DFT results

Formula; Space group; System; Method; Remark; Result
rhombohedral Y4Pd2ZnGa; R-3m; cell parameters taken from Y4Cu2ZnGa; HSEsol; -; density of states within about 0.2 eV of the Fermi energy 0.523 states/eV per atom
monoclinic W2Pt4Ni3; C2/m; uniaxial [100] strain of -1.2%; GGA-PBEsol; -; "density of states within about 0.2 eV of the Fermi energy 0.463 states/eV per atom; strain energy 1.910 meV/atom; longitudinal stress in uniaxial tension (+) or compression (−) -3.709 GPa"
tetragonal TiNbN; P4/nmm; cell parameters taken from ZrNbN; LDA; -; density of states within about 0.2 eV of the Fermi energy 0.567 states/eV per atom
cubic Ru5Rh3; Im-3m; -; MS-B86bl; -; "density of states within about 0.2 eV of the Fermi energy 1.494 states/eV per atom; spin polarisation near the Fermi level -13.70 %; max. atomic spin moment ms 1.221 μB"
CaScZn2Ge2; P-3m1; on the lattice of CaScCu2Ge2; r2SCAN-L; -; density of states within about 0.2 eV of the Fermi energy 0.356 states/eV per atom
monoclinic In3S4; C2/m; -; GGA-PBEsol; -; density of states within about 0.2 eV of the Fermi energy 0.176 states/eV per atom
Al3Mo2Cu; P4/mmm; on the lattice of Ti3Mo2Cu; PBEsol+SOC; -; density of states within about 0.2 eV of the Fermi energy 0.859 states/eV per atom
tetragonal AgNi2AlTe4; I-42m; cell parameters taken from AgZn2AlTe4; GGA-PBEsol; -; "density of states within about 0.2 eV of the Fermi energy 0.758 states/eV per atom; G_Hill 15.21 GPa; E_Hill 39.84 GPa; elastic stiffness c11 49.35 GPa; elastic stiffness c12 26.33 GPa; elastic stiffness c13 28.87 GPa"
tetragonal HfIrSi5; P4/mmm; -; WC; -; density of states within about 0.2 eV of the Fermi energy 0.561 states/eV per atom
orthorhombic CoVO4; Cmmm; (100)-plane biaxial strain: +1%; r²SCAN; -; "density of states within about 0.2 eV of the Fermi energy 0.363 states/eV per atom; strain energy 3.322 meV/atom; mean in-plane stress (negative in compression) 6.103 GPa"
Pt7Al; Fm-3m; -; MS0; doubtful; density of states within about 0.2 eV of the Fermi energy 0.993 states/eV per atom
tetragonal TiNb2Pb; P42/mmc; -; AM05; -; "density of states within about 0.2 eV of the Fermi energy 1.628 states/eV per atom; max. atomic spin moment ms 0.000 μB"
Cu2SnSb; P-6m2; on the lattice of Ni2SnSb; GGA-PBEsol; -; density of states within about 0.2 eV of the Fermi energy 0.345 states/eV per atom
cubic TiIr; Pm-3m; -; r²SCAN; -; density of states within about 0.2 eV of the Fermi energy 1.695 states/eV per atom
trigonal Ti2Ni4ZnAl; P-3m1; -; HISS; -; density of states within about 0.2 eV of the Fermi energy 0.586 states/eV per atom
orthorhombic Ca2Zn4AlGa3; C222; -; optB86b-vdW; -; density of states within about 0.2 eV of the Fermi energy 0.328 states/eV per atom
TaNiGe; P4/nmm; -; r²SCAN; -; "density of states within about 0.2 eV of the Fermi energy 0.755 states/eV per atom; structural energy difference relative to the Pnma form 58.06 meV/atom"
tetragonal Fe2PtAl3; P4/mmm; -; r2SCAN+SOC; -; "density of states within about 0.2 eV of the Fermi energy 0.679 states/eV per atom; max. atomic spin moment ms 0.147 μB; maximum absolute local orbital moment 0.010 μB"
rhombohedral Ti5Al2C3; R-3m; +2% [11-20] uniaxial strain, lateral dimensions fixed; GGA-PBEsol; -; "density of states within about 0.2 eV of the Fermi energy 0.338 states/eV per atom; strain energy 5.357 meV/atom; longitudinal stress in uniaxial tension (+) or compression (−) 6.556 GPa"
cubic perovskite BaNbO3; Pm-3m; at 12 GPa; r²SCAN; -; density of states within about 0.2 eV of the Fermi energy 0.232 states/eV per atom
hexagonal Hf4AuCuC2; P-6m2; -; r²SCAN; -; density of states within about 0.2 eV of the Fermi energy 0.664 states/eV per atom
WTlCl6; F-43m; -; revTPSS; -; density of states within about 0.2 eV of the Fermi energy 1.094 states/eV per atom
rhombohedral Zr4C2SO; R-3m; -; GGA-PBEsol; -; density of states within about 0.2 eV of the Fermi energy 0.267 states/eV per atom
rhombohedral NiAg2Cu4; R3m; at 15 GPa; r²SCAN; -; "density of states within about 0.2 eV of the Fermi energy 0.371 states/eV per atom; spin polarisation near the Fermi level -21.17 %; max. atomic spin moment ms 0.440 μB"
YNi4Cd; F-43m; +1% biaxial strain in the (001) plane; LAK; -; density of states within about 0.2 eV of the Fermi energy 0.633 states/eV per atom
orthorhombic Ru2Co3Rh; Pmm2; -; SCAN; -; "density of states within about 0.2 eV of the Fermi energy 0.794 states/eV per atom; spin polarisation near the Fermi level -19.53 %; max. atomic spin moment ms 2.018 μB"
tetragonal Nb2Se; P4/nmm; (001)-plane biaxial strain: +2%; GFN1-xTB (tight binding); doubtful: it relaxed to a cell whose proportions differ from the given one's by over 8%; "density of states within about 0.2 eV of the Fermi energy 1.456 states/eV per atom; strain energy 6.440 meV/atom; mean in-plane stress (negative in compression) 2.490 GPa"
monoclinic TaPCl; Cm; (001)-plane biaxial strain: +1%; rev-vdW-DF2; -; "density of states within about 0.2 eV of the Fermi energy 0.352 states/eV per atom; strain energy 1.470 meV/atom; mean in-plane stress (negative in compression) 1.442 GPa"
TiZnSn; P63/mmc; on the lattice of TiZnAl; r²SCAN; -; "density of states within about 0.2 eV of the Fermi energy 0.981 states/eV per atom; elastic stiffness c11 208.3 GPa; elastic stiffness c12 272.3 GPa; elastic stiffness c13 149.5 GPa; elastic stiffness c33 213.1 GPa; elastic stiffness c44 90.20 GPa"
monoclinic NbCdI4; C2/m; cell parameters taken from VCdI4; TASK; doubtful: a missing or small moment may come from starting with too little spin, or none; density of states within about 0.2 eV of the Fermi energy 1.023 states/eV per atom
orthorhombic EuPtAl2; Cmcm; -; GGA-PBEsol; -; "density of states within about 0.2 eV of the Fermi energy 1.673 states/eV per atom; spin polarisation near the Fermi level 71.58 %; G_Hill 39.33 GPa; E_Hill 99.13 GPa; max. atomic spin moment ms 6.710 μB; isotropic Poisson ratio (VRH) 0.260"
tetragonal Co3Ni2; P4/mmm; (110)-plane biaxial strain: +2.25%; HSE06; doubtful: the run may have ended in a false, metastable or unconverged electronic or spin state; "density of states within about 0.2 eV of the Fermi energy 0.425 states/eV per atom; spin polarisation near the Fermi level -51.22 %; max. atomic spin moment ms 2.141 μB"